Calculated properties

* InAs0.0625P0.9375/InAs0.4375P0.5625 on InP(001): HSE06 + SOC CBO (InAs0.4375P0.5625 relative to InAs0.0625P0.9375) -0.174 eV, VBO (InAs0.0625P0.9375 relative to InAs0.4375P0.5625) -0.239 eV, calculated bandgap of InAs0.0625P0.9375 1.309 eV, calculated bandgap of InAs0.4375P0.5625 0.896 eV
* interface of InAs with InAlSb (In fraction 0.125) (substrate: InAs(001)): HSE06 + SOC CBO (In0.125Al0.875Sb relative to InAs) 1.356 eV, VBO (InAs relative to In0.125Al0.875Sb) -0.340 eV, calculated bandgap of InAs 0.300 eV, calculated bandgap of In0.125Al0.875Sb 1.315 eV
* interface of InGaAs (In fraction 0.6875) with InAsP (P fraction 0.75) (substrate: InP(001)): HSE06 + SOC CBO (InAs0.25P0.75 relative to In0.6875Ga0.3125As) 0.294 eV, VBO (In0.6875Ga0.3125As relative to InAs0.25P0.75) 0.323 eV, calculated bandgap of In0.6875Ga0.3125As 0.477 eV, calculated bandgap of InAs0.25P0.75 1.094 eV
* interface of SiGe (Ge fraction 0.59375) with SiGe (Ge fraction 0.875) (substrate: Si0.40625Ge0.59375(001)): HSE06 + SOC CBO (Si0.125Ge0.875 relative to Si0.40625Ge0.59375) 0.165 eV, VBO (Si0.40625Ge0.59375 relative to Si0.125Ge0.875) -0.294 eV, calculated bandgap of Si0.40625Ge0.59375 0.948 eV, calculated bandgap of Si0.125Ge0.875 0.819 eV
* Al0.1875Ga0.8125As/GaAs on GaAs(001): HSE06 + SOC CBO (GaAs relative to Al0.1875Ga0.8125As) -0.119 eV, VBO (Al0.1875Ga0.8125As relative to GaAs) -0.110 eV, calculated bandgap of Al0.1875Ga0.8125As 1.534 eV, calculated bandgap of GaAs 1.304 eV
* In0.625Al0.375As/InAs0.25P0.75 on InP(001): HSE06 + SOC CBO (InAs0.25P0.75 relative to In0.625Al0.375As) -0.170 eV, VBO (In0.625Al0.375As relative to InAs0.25P0.75) 0.115 eV, calculated bandgap of In0.625Al0.375As 1.149 eV, calculated bandgap of InAs0.25P0.75 1.094 eV
* CaZrO3/SrTiO3 on SrTiO3(001): a dielectric-dependent hybrid + SOC (remark: this method failed a lab check: barrier for electrons) CBO (SrTiO3 relative to CaZrO3) -2.063 eV
* interface of Ca0.5Pb0.5Zr0.25Ge0.75O3 with LaAl0.75Y0.25O3 (substrate: LaAl0.75Y0.25O3(001)): a dielectric-dependent hybrid + SOC (remark: this method failed a lab check: barrier for electrons) CBO (LaAl0.75Y0.25O3 relative to Ca0.5Pb0.5Zr0.25Ge0.75O3) 1.809 eV
* interface of ZnSe with Zn0.375Cd0.625S0.75Se0.25 (substrate: GaAs(001)): HSE06 + SOC CBO (Zn0.375Cd0.625S0.75Se0.25 relative to ZnSe) -0.567 eV, VBO (ZnSe relative to Zn0.375Cd0.625S0.75Se0.25) 0.381 eV, calculated bandgap of ZnSe 2.318 eV, calculated bandgap of Zn0.375Cd0.625S0.75Se0.25 2.132 eV
* In0.5625Ga0.4375As/In0.875Ga0.125P on InP(001): HSE06 + SOC CBO (In0.875Ga0.125P relative to In0.5625Ga0.4375As) 0.339 eV, VBO (In0.5625Ga0.4375As relative to In0.875Ga0.125P) 0.406 eV, calculated bandgap of In0.5625Ga0.4375As 0.601 eV, calculated bandgap of In0.875Ga0.125P 1.345 eV
* interface of ZnSe with ZnSSe (Se fraction 0.75) (substrate: MgS(001)): HSE06 + SOC CBO (ZnS0.25Se0.75 relative to ZnSe) 0.026 eV, VBO (ZnSe relative to ZnS0.25Se0.75) 0.082 eV, calculated bandgap of ZnSe 2.323 eV, calculated bandgap of ZnS0.25Se0.75 2.432 eV [observed: the interface of ZnS0.25Se0.75 with ZnSe: conduction band offset = 10 meV, or 0.01 eV (in size), valence band offset = 170 meV, or 0.17 eV (in size)]
* Zn0.875Mg0.125Se/ZnSe on ZnSe(001): HSE06 + SOC CBO (ZnSe relative to Zn0.875Mg0.125Se) -0.008 eV, VBO (Zn0.875Mg0.125Se relative to ZnSe) -0.087 eV, calculated bandgap of Zn0.875Mg0.125Se 2.418 eV, calculated bandgap of ZnSe 2.323 eV